First-principles data

the cobalt iridium nickel arsenide Co₂IrNiAs₂ (space group P-62m, No. 189) ((0001) biaxial strain, ε = -2%) was studied in DFT-PBE, where its cell length a equals 6.296 Å, its c-axis length equals 6.905 Å, its D_calc equals 10.90 g cm⁻³, its avg. NN distance rNN equals 2.366 Å, its shortest center-to-vertex distance in the Co coordination polyhedron equals 2.436 Å and its longest Co bond length in the first coordination shell equals 3.100 Å.